Calculated properties

According to DD-PBE0 on HSE06 geometries, a substitutional P impurity at the Ge site adjacent to a substitutional Sb impurity at the Si site in zinc-blende Si0.5Ge0.5 [F-43m, cubic] (an ordered alloy, charge +1, spin 1/2, about C3v symmetry, nucleus: Sb with 3 Ge at 2.61 Å and 1 P at 2.76 Å, part of the defect, 2.76 Å from the atom with the most spin) (remark: the isotropic part lacks core polarization) has an isotropic ¹²¹Sb hyperfine coupling a of 2777 MHz and an axial ¹²¹Sb hyperfine coupling b (A∥ = a + 2b) of 112 MHz.